Calculated properties

compound & case & functional & remark & ¹⁷O C_Q [MHz] & asymmetry parameter of the nuclear quadrupole interaction \\
\hline
low-density a-InGaZnO$_4$ (ρ = 5.53 g/cm³) & O atom (bonded to 3 In; 3.24 Å from the defect) at an O vacancy holding one H (charge -1; as H on metal; the missing O was bonded to 1 In and 2 Zn; nearest metals Zn at 1.2 Å, In at 1.9 Å, Zn at 2.1 Å, Ga at 3.1 Å and Zn at 3.7 Å) & r2SCAN & such values missed their lab check; a learned potential made the glass; metals trap two of the electrons, and in HSE06 such forms are almost never as stable as charge +1; includes a lasting rearrangement of the glass & 2.66 & 0.77 \\